DFT results

r²SCAN gives Ag3GeCl2F6 (C2/m) a 4d-projected electron count per Ag site in the occupied bands of 9.7, a centroid of the occupied Ag 4d PDOS (EF = 0) of -2.10 eV, a 4s-projected electron count per Ge site in the occupied bands of 0.5, a centroid of the occupied Ge 4s PDOS (EF = 0) of -8.68 eV, a 4p-projected electron count per Ge site in the occupied bands of 0.7 and a centroid of the occupied Ge 4p PDOS (EF = 0) of -5.93 eV.
r²SCAN predicts that Ni3Zr2 (Fdd2, orthorhombic) has a 4d-projected electron count per Zr site in the occupied bands of 3.2, a centroid of the occupied Zr 4d PDOS (EF = 0) of -2.45 eV, a 3d-projected electron count per Ni site in the occupied bands of 8.8 and a centroid of the occupied Ni 3d PDOS (EF = 0) of -2.29 eV.